SiH3(NMe2) adsorbed on AlN(0001), with three F for every four top Al atoms, undissociated, 1.00 molecules/nm²; r²SCAN+rVV10 (remark: the slab has an unscreened polarization field; a bond of the surface opens); d_min(N_ads-Al_surf) 2.07 Å; largest change in Si–N bond distance upon adsorption 0.116 Å; largest change in C–N bond distance upon adsorption 0.077 Å; largest change in Si–H bond distance upon adsorption 0.048 Å
Si–H bond-breaking reaction of the model silicon cluster Si(SiH3)3-H with water in the aqueous phase, +2 explicit H2O, pure H2O, direct, no adduct; ωB97M-V/C-PCM//B3LYP-D4 (remark: this method missed its lab check); overall free-energy barrier ΔG‡ (25 °C, largest climb from the reactants or any earlier minimum) 164.1 kJ mol⁻¹; log10 of the Eyring rate constant per bond (s⁻¹) in pure water at 25 °C -16.0
cubic Cu (space group Fm-3m, cubic), Mo-Ti complex formed by replacing two Cu atoms with one Mo and one Ti, cell with 108 lattice sites, actual separation 4.41 Å, nominal site separation 4.37 Å, 2 mutual host neighbours; PBEsol on rescaled r²SCAN geometries (remark: the same calculation in r2SCAN missed its lab check on indium's pairs in Cu and Ag; the interaction reaches far, so further shells and periodic images may matter); E_bind (> 0 attractive, < 0 repulsive) 0.177 eV
clean monoclinic WO3(001) surface after O-to-S exchange at 1.8 sites per nm², reaction O(surface) + 1/2 S2(g) → S(surface) + 1/2 O2(g), 1.08 nm² surface cell; RPBE//r²SCAN+rVV10 (remark: not checked against measurements); mean energy change of the reaction on going from zero to this coverage 1.80 eV
cubic Mo (space group Im-3m, cubic), kink in the [1-11]-oriented step on the (110) surface, unreconstructed, from vicinal (17 14 -5) and (15 10 -3) surfaces, kink spacings 11.7 and 9.9 Å, terrace widths 9.1 and 8.7 Å, averaged over the two kink types; RPBE on rescaled PBEsol geometries (remark: the same calculation in r2SCAN+rVV10 missed its lab check); mean thermal kink spacing x0 (independent-kink estimate, 25 °C) 6100 nm; mean thermal kink spacing x0 (independent-kink estimate, 200 °C) 120 nm
otherwise clean Si(111)-2×2 with adatoms, band of the Ge-H stretch of GeH bonded to three Si (one mode per cell) at the reacting site before the step H* + H* → H2(g) (at an adatom and the nearest rest atom (Si-H and Ge-H)), 1.5 nm² cell; DFT-PBEsol (remark: not checked against measurements; rough, from few k-points); IR band intensity per simulation cell (sum over both field directions parallel to the surface) 0.2 km/mol
SiF3-SiH2OH + HO2⁻ reaction in water (Si–Si bond oxidation, silicon cluster model), alternative path (not the lowest found) via multi-step oxidation, 3 extra explicit waters, 1 M etchant; DLPNO-CCSD(T)/CBS//B3LYP-D4 plus ωB97M-V/SMD solvation (remark: this method missed its lab check); overall free-energy barrier ΔG‡ (25 °C, largest climb from the reactants or any earlier minimum) 70.4 kJ mol⁻¹
N diffusion along the (20-21)[1-210] symmetric tilt grain boundary in hcp Ru; DFT-r2SCAN (remark: this method missed its lab check); activation enthalpy of diffusion in the [1-210] direction, including any defect formation enthalpy 0.95 eV; activation enthalpy of diffusion in the [10-1-4] direction, including any defect formation enthalpy 2.21 eV; change in diffusion activation energy from bulk to boundary (direction of lowest activation energy) -0.05 eV; effective boundary activation energy with segregation, Qgb + E_seg, minus the bulk activation energy (lowest-Q direction) -1.31 eV
monoclinic HfO2 (space group P21/c), Al on Hf's site next to Zr on Hf's site, charge 0, spin 1/2, about C1 symmetry, nucleus: Hf with 7 O at 2.02 to 2.29 Å, 2.29 Å from the atom with the most spin; DFT-HSE06 (remark: a lower, rearranged state exists; the isotropic part lacks core polarization); ¹⁷⁷Hf isotropic hyperfine parameter a_iso -15.2 MHz; ¹⁷⁷Hf anisotropic hyperfine parameter b (A∥ = a + 2b) -0.80 MHz
interstitial H near the Al2O3/In-terminated InP(001) interface, 9.1 Å into the InP from interface 1, the upper cation-terminated (001) face of InP against Al2O3, bonded to 1 P at charge +1, bonded to 1 In at charge -1; DFT-HSE06 (remark: one site in one model; its depth differs with its charge; this method missed its lab check; includes rebonding); mass-weighted distortion ΔQ (+1/-1) 11.3 amu^½ Å
an N vacancy near the interface of Si3N4 on Si(111), 1.2 Å into the amorphous Si3N4 from interface 1, at a site bonded to 3 Si; TASK (remark: one site in one model; the defect moves or rebonds away from this site; the same calculation in HSE06 missed its lab check); +1/-1 CTL with respect to the VBM of Si 0.59 eV
cubic RhAl (space group Pm-3m, cubic), La diffusion via vacancies, Rh-site substitutional–vacancy pair, vacancy also on the Rh site; optB86b-vdW on r²SCAN geometries (remark: the same calculation in r2SCAN missed its lab check; may not be converged with the cell's size; an upper bound); activation energy of diffusion at a fixed vacancy concentration 2.62 eV